a single Co adatom on a coherently strained Ru bilayer on a substrate of Pt(111) was studied in transition-state theory on PBEsol with r²SCAN+rVV10's prefactor (remark: not checked against measurements; the added element's arrangement is assumed), where its rate per path of hopping in the easiest direction (25 °C) equals 1.5e+06 s⁻¹, its rate per path of hopping in the easiest direction (100 °C) equals 2.8e+07 s⁻¹, its rate per path of hopping in the easiest direction (250 °C) equals 8.3e+08 s⁻¹ and its rate per path of hopping in the easiest direction (400 °C) equals 5.4e+09 s⁻¹.